First-principles data

r2SCAN+rVV10 run on AgCd2GaSe4 (Cm) finished: elastic constant (C11) = 71.8 GPa, elastic constant (C12) = 37.0 GPa, elastic constant (C13) = 42.7 GPa, elastic constant (C22) = 71.4 GPa, elastic constant (C23) = 44.0 GPa, elastic constant (C33) = 74.4 GPa
DFT (r2SCAN) run on FeTi₂Ge₂ (P4/mbm, No. 127) finished: bulk modulus = 141 GPa
r2SCAN+rVV10 run on AgKPS₃ (C2/m, No. 12) finished: electron density of states mass = 1.0 m_e, effective density of conduction states at 300 K = 2.6e+19 per cm³, distance to the next conduction band = 0.93 eV, hole mass = 0.82 m_e, hole density of states mass = 0.93 m_e, effective density of valence states at 300 K = 2.3e+19 per cm³
r2SCAN+rVV10 run on ZnCuTe₂ (R3m, No. 160) finished: reflectance (450 nm) = 18 %, reflectance (550 nm) = 8 %, reflectance (633 nm) = 5 %, reflectance (650 nm) = 11 %
hybrid DFT (HSE06) run on VSiO₃ (C2/c, No. 15) finished: theoretical least direct gap = 3.47 eV
r2SCAN+rVV10 run on Ni₃Ta₄S₁₆ (C2/m, No. 12) finished: nearest neighbours (Ni–S) = 2.26 Å, nearest neighbours (Ta–S) = 2.31 Å
DFT (r2SCAN) run on Al₁₁O₁₅N (P1, No. 1) finished: electron density of states mass = 0.40 m_e, effective density of conduction states at 300 K = 6.3e+18 per cm³, distance to the next conduction band = 1.72 eV, hole mass = 3.4 m_e, hole density of states mass = 7.5 m_e, effective density of valence states at 300 K = 5.2e+20 per cm³
r2SCAN+U+rVV10 shifted to the HSE06 gap run on Mn₃HgCl₈ (R-3m, No. 166) finished: refractive index at long wavelengths = 1.87, electronic permittivity = 3.50, refractive index at 589 nm = 1.91, birefringence at long wavelengths = 0.060, birefringence at 589 nm = 0.066, Abbe number = 32
r2SCAN+rVV10 shifted to the HSE06 gap run on GaBaAs (P3m1, No. 156) finished: refractive index at 589 nm (across c) = 3.77, refractive index at 589 nm (along c) = 3.54
r2SCAN+U run on LiUO3 (R3c) finished: mean electron effective mass = 3.50 m_e
r2SCAN+rVV10 run on Rb2SrInSb2 (Ibam) finished: volume = 40 Å³/atom
DFT (r2SCAN) run on Al₃Ga₄Ag₂ (C2/m, No. 12) finished: states at the Fermi level per eV per atom of its element (Ag 4d) = 0.053, states at the Fermi level per eV per atom of its element (Ga 4s) = 0.083, states at the Fermi level per eV per atom of its element (Ga 4p) = 0.30, states at the Fermi level per eV per atom of its element (Al 3p) = 0.23
r2SCAN+rVV10 run on Po2Se3S (C2/m) finished: field gradient Vzz (S) = -2.20 ×10²¹ V/m², field gradient's asymmetry (S) = 0.13, quadrupole coupling size (S) = 3.70 MHz, highest NQR line (S) = 1.86 MHz
DFT (r2SCAN) run on LiSr6Tl (I4/mmm) finished: field gradient Vzz (Tl) = 7.95 ×10²¹ V/m², field gradient's asymmetry (Tl) = 0.00
DFT (r2SCAN) run on RbSrSiO₄H (P2₁, No. 4) finished: distance to the next valence band = 0.00 eV
DFT (r2SCAN) run on mullite-type Al₈O₁₈B₄ finished: electron mass (along a) = 0.55 m_e, electron mass (along b) = 0.58 m_e, electron mass (along c) = 0.83 m_e
r2SCAN+rVV10 run on Np₂InTl₃Se₆ (C2/m, No. 12) finished: site moments (In) = 0.03 μB, site moments (Np) = 3.70 μB
DFT (r2SCAN) run on TiCr₃Cu₂Se₈ (R-3m, No. 166) finished: formation energy = -0.8 eV/atom
DFT (r2SCAN) run on Sc6SiAs2Te3 (C2/m) finished: interband ε2 (3 eV) = 10, interband ε2 (5 eV) = 8.6
DFT (r2SCAN) run on Re₂Tb (P6₃/mmc, No. 194) finished: elastic constant (C11) = 300 GPa, elastic constant (C12) = 181 GPa, elastic constant (C13) = 164 GPa, elastic constant (C33) = 306 GPa, elastic constant (C44) = 31.0 GPa
hybrid DFT (HSE06) run on AgLa₃SiTe₇ (P6₃, No. 173) finished: theoretical band gap = 1.6 eV
DFT (r2SCAN) run on YPd6Ge4 (P-6m2) finished: resistivity times mean free path along worst axis = 28.9 ×10⁻¹⁶ Ω m²
DFT (r2SCAN) run on CuRhSc₃ (Cmcm, No. 63) finished: states at the Fermi level per eV per atom of its element (Sc 3d) = 0.77, states at the Fermi level per eV per atom of its element (Rh 4d) = 0.26, states at the Fermi level per eV per atom of its element (Cu 3d) = 0.14
DFT (r2SCAN) run on U₃MgNa₄N₈ (R-3m, No. 166) finished: theoretical band gap = 1.5 eV
r2SCAN+U run on CrNa₃O₄ (P2₁, No. 4) finished: nearest neighbours (Cr–O) = 1.70 Å, nearest neighbours (Na–O) = 2.22 Å
DFT (r2SCAN) run on Ir₂NbZrCa (I-4m2, No. 119) finished: states at the Fermi level per eV per atom of its element (Ca 3d) = 0.26, states at the Fermi level per eV per atom of its element (Zr 4d) = 0.54, states at the Fermi level per eV per atom of its element (Nb 4d) = 0.90, states at the Fermi level per eV per atom of its element (Ir 5d) = 0.20
DFT (r2SCAN) run on Zr₈La (I4/mmm, No. 139) finished: mean Bader charge (La) = 0.19 e, mean Bader charge (Zr) = -0.02 e
DFT (r2SCAN) run on CuAu2Zn6 (C2/m) (remark: metallic, and in good metals electrons carry most of the heat) finished: bulk over shear modulus = 3.36, longitudinal sound speed = 3.95 km/s, transverse sound speed = 1.82 km/s, mean sound speed = 2.06 km/s, Debye temperature = 252 K, minimum lattice thermal conductivity = 0.72 W/(m K)
r2SCAN+rVV10 shifted to the HSE06 gap run on C₁₅H₁₄CuIN₆O₂ (P-1, No. 2) finished: refractive index at long wavelengths = 1.85, electronic permittivity = 3.41, refractive index at 589 nm = 1.93, birefringence at long wavelengths = 0.297, birefringence at 589 nm = 0.337, onset of direct absorption at 1 per μm = 2.65 eV
r2SCAN+rVV10 run on HgRa₂Sb₂ (Ibam, No. 72) finished: energy above hull = 0.0 meV/atom, cohesive energy = 2.86 eV/atom, density = 7.39 g/cm³, formation energy with spin-orbit coupling = -0.934 eV/atom
DFT (r2SCAN) run on Y2ScAlC (P4/mmm) finished: field gradient Vzz (Y) = -20.0 ×10²¹ V/m², field gradient's asymmetry (Y) = 0.02, field gradient Vzz (Sc) = -12.4 ×10²¹ V/m², field gradient's asymmetry (Sc) = 0.00, quadrupole coupling size (Sc) = 66.0 MHz, highest NQR line (Sc) = 14.1 MHz
DFT (r2SCAN) run on Pd12AlSn3 (P4/mmm) finished: states at the Fermi level per eV per atom of its element (Pd 4d) = 0.53, states at the Fermi level per eV per atom of its element (Al 3p) = 0.15, states at the Fermi level per eV per atom of its element (Sn 5s) = 0.10, states at the Fermi level per eV per atom of its element (Sn 5p) = 0.21